Computed values

indium-doped wurtzite AlN (4.17% of cation sites), stress-free, one quasi-random Al46In2N48 cell, uniform polarization reversal through the layered hexagonal structure
functional: DFT (r2SCAN)
remark: not checked against measurements
switching barrier E_b: 258.4 meV per formula unit
energy difference between the reversed and initial states at fixed dopant positions: 0.0 meV per formula unit
half of the polarisation reversal 2P_s along the c-axis: 133.6 μC/cm²

Ca and Ti co-doped wurtzite GaN (12.5% and 12.5% of cation sites, respectively), stress-free, one quasi-random Ga36Ca6Ti6N48 cell, lowest unconstrained path found for polarization reversal in 48 formula units
functional: HSE06 on r2SCAN+rVV10 geometries
remark: not checked against measurements
switching barrier E_b: 73.8 meV per formula unit